transition-state theory on r2SCAN+rVV10 predicts that MoO2Cl2 adsorbed on a full inhibitor layer of thiophene (bound by thiophene → C4H4S*; 2.6 per nm²) on bare Mo(110) surface (in-plane cell area 1.54 nm²) (remark: not checked against measurements; with estimated vibrations) has a kB T² d ln k_des/dT for molecular desorption at 400 °C of 2.18 eV, a log10(ν_des / s⁻¹) for desorption of the intact molecule at 400 °C of 18.2, a log10 k_des (k_des in s⁻¹) for desorption of the intact molecule at 250 °C of -2.8, a log10 k_des (k_des in s⁻¹) for desorption of the intact molecule at 400 °C of 1.9 and a log10 k_des (k_des in s⁻¹) for desorption of the intact molecule at 550 °C of 4.8.
DFT-PBEsol predicts that Cu diffusion along the (10-12)[1-210] symmetric tilt grain boundary in hcp Ru (remark: the same calculation in r2SCAN missed its lab check) has a substitutional copper energy relative to the most stable copper state there of 0.00 eV, an energy of the Cu_Ru–V_Ru pair relative to the most stable Cu state there of 1.48 eV and an energy penalty for Cu as an interstitial or interstitialcy relative to its most stable state there of 3.56 eV.
DFT-HSE06 gives near-interface H interstitial in GeO2/Ge(001) (d = 2.4 Å from interface 1 into a-GeO2, bonding: 1 O (q = +1), 1 O (q = -1)) (remark: one site in one model; the H stays a proton, with its electrons on the stack's own atoms; this method missed its lab check) an isotropic HFCC (73Ge) of the atom with the largest spin population, charge state 0 of -161.3 MHz.
HSE06 ΔSCF on r2SCAN+rVV10 geometries gives a surface Si atom (bonded to 3 N, and to C of the adsorbate; 2.4 Å below the adsorbate-free surface's top heavy atom) beside reacted CO (inserted into a surface Si-N bond) on amorphous Si3N4 with 4.3 NH2 and 4.3 NH per nm² (coverage 0.86 per nm²) (remark: its lab check passed, but had no case like this; one small patch, and a learned potential made the glass; the surface is metastable, as it has a lower form; other products may be lower) a Si 2p3/2 binding energy (referenced to the vacuum level of the adsorbate-free surface, calibrated to one measured line) of 104.81 eV and a Si 2p3/2 BE shift from the substrate signal of -0.46 eV.
ωB97M-V/SMD//B3LYP-D4 predicts that Si-O scission by HO2⁻(aq) (no O-O scission in the anion, SiO2 modeled as the cluster Si(OH)2F-OSiH3) (associative attack at 1 molar etchant, with 3 more water molecules included explicitly) (remark: this method missed its lab check) has an electronic part (gas phase) of the Gibbs activation barrier at 25 °C of 61.9 kJ/mol, a continuum solvation correction ΔΔG_solv to the free-energy barrier at 25 °C of -2.1 kJ/mol, a zero-point energy contribution to the Gibbs free energy of activation at 25 °C of -2.4 kJ/mol, a thermal enthalpy contribution to the Gibbs free energy of activation at 25 °C of -4.7 kJ/mol and an activation entropy term −TΔS‡ at 25 °C of 13.4 kJ/mol.
ωB97M-V//ωB97X-D3(BJ) gives the gas-phase dissociation Hhfac⁺ → hfac⁺ (rearranged) + H (parent molecule: hexafluoroacetylacetone (enol), hfac: the neutral radical of the hexafluoroacetylacetonato ligand) (remark: not checked against measurements) a dissociation energy at 0 K of 3.99 eV.
r2SCAN-D4//ωB97X-D3(BJ) gives the reaction TiCl4(AsH3)(g) + e⁻ → TiCl4⁺(g) + AsH3(g) + 2e⁻ (remark: not checked against measurements) a thermochemical threshold at 0 K of 11.13 eV.
DFT-HSE06 gives H_i defect in amorphous In-Ga oxide, cation ratio In:Ga = 2:1 (sample mean) (remark: a learned potential made the glass; the activation energy is too high, to judge by measurements) a minimax barrier for long-range diffusion starting at the lowest-energy site, charge state +1 of 1.38 eV.
r2SCAN with HSE06 band edges gives an In_C center in 4H-SiC [P63mc] (Wyckoff 2b site, 4-fold coordinated by Si, mean neighbour distance 1.88 Å) (remark: this method missed its lab check) a lowest stable charge state of -1 e.
DFT-r2SCAN predicts that oxygen vacancy (V_O) close to the interface between amorphous HfO2 and amorphous In2O3 (1.3 Å into the amorphous In2O3 from interface 1, total charge +2, reaction: H in the O vacancy + H on a nearby anion → the vacancy + H2) (remark: one path at one site in one model; the reactants have a lower arrangement; only H's modes are counted; not checked against measurements) has a ZPE(TS) − ZPE(initial state), H isotope of -0.134 eV, a zero-point correction to the forward migration or reaction barrier for ²H of -0.095 eV, a ΔZPE of the reverse barrier with hydrogen of -0.080 eV, a zero-point energy correction to the reverse barrier for deuterium of -0.057 eV, a ZPE correction to the reaction energy (H) of -0.054 eV and a change in reaction energy due to zero-point energy, deuterated of -0.038 eV.
harmonic transition-state theory on rev-vdW-DF2 predicts that dissociation of adsorbed Rh(CH3C(O)CHC(CH2)O)(CO)2 into adsorbed Rh(CO)2 and adsorbed CH3C(O)CHC(CH2)O on Rh(111) (remark: this method missed its lab check on barriers; DFT didn't follow the whole path) has a log10 of the forward rate coefficient in s⁻¹ at 200 °C of 3.4, a log10 of the forward rate coefficient in s⁻¹ at 300 °C of 5.2, a log10 of the forward rate coefficient in s⁻¹ at 400 °C of 6.5 and a log10 of the backward rate constant in site⁻¹ s⁻¹ at 300 °C and unit coverages of 8.1.
DFT (LDA) gives monoclinic (P21/c) ZrO2 with Ca on 3.12% of the cation sites and Mo on 3.12% of the cation sites (stress-free, one quasi-random Zr30CaMoO64 cell) (remark: not checked against measurements) a ⟨ε∞⟩ of 5.42.
RPBE//rev-vdW-DF2 predicts that the dissociation CuO(Me-amd)* → CuO* + Me-amd* on the Cu(111) surface (Me-amd: N,N'-dimethylacetamidinate) has an ETS − EIS, with the adsorbed reactant as initial state of 0.85 eV.
r2SCAN ΔSCF on r2SCAN+rVV10 geometries predicts that a Y atom (bonded to 6 N and 3 C) of gaseous tris(N,N'-diisopropylformamidinato)yttrium (Y(iPr-fmd)3) (isolated molecule) (remark: its lab check passed, but lacked some of these elements; less sure for a transition metal in a compound) has a core-level Y 3d5/2 binding-energy shift (relative to Y bonded to 15 C in gaseous YCp3) of -0.46 eV, an initial-state part of the Y 3d5/2 shift (relative to Y bonded to 15 C in gaseous YCp3) of -0.97 eV and a final-state (screening) part of the Y 3d5/2 shift (relative to Y bonded to 15 C in gaseous YCp3) of 0.51 eV.
r2SCAN+rVV10 gives the reaction EtI → I* + C2H5* (EtI = iodoethane) on amorphous HfO2 surface bearing 6.7 OH groups per nm² (in-plane cell area 1.19 nm²) (remark: not checked against measurements; one patch of a glass that a learned potential made) an E(adsorbed products) − E(separated reactants) of -1.41 eV.
r2SCAN+rVV10 gives (benzene)(1,3-cyclohexadiene)ruthenium adsorbed on TiN(111), with a full layer of NH in the places of the next N (coverage 1.08 per nm², intact) (remark: an idealized termination) a deformation energy of the substrate of 0.03 eV, a distortion energy of the adsorbate, E_dist,ads of 0.00 eV, an interaction energy of the deformed adsorbate and surface of -0.69 eV and an Ec^nl contribution to E_ads of -0.55 eV.